First-principles data

* TaMn$_2$Sr$_2$Ba$_2$SbO$_{11}$F [I4$_1$, tetragonal], (100) slab: DFT (r2SCAN) surface energy 1.0 J/m²
* NiCaN [P4$_2$/mmc, tetragonal], (102) slab, NM calculation: DFT (PBEsol) surface energy 1.5 J/m²
* PtPdNi$_4$ [Amm2, orthorhombic], (001) slab: DFT (r2SCAN) surface energy 1.9 J/m²
* Cs3SbTe4 [I-43m], (321) surface: r²SCAN+rVV10 (remark: may be polar) surface energy 0.3 J/m²
* WTiMgO$_6$ [P3, trigonal], (10-11) slab: DFT (r2SCAN) surface energy 1.2 J/m²
* HfZn3 [Fm-3m], (111) surface: DFT (r2SCAN) surface energy 1.1 J/m²
* PdCoSi [P-62m, hexagonal], (10-10) slab: DFT (r2SCAN) surface energy 1.8 J/m²
* GaBe$_2$La$_2$Ge [P6$_3$mc, hexagonal], (11-28) slab: DFT (r2SCAN) surface energy 1.2 J/m²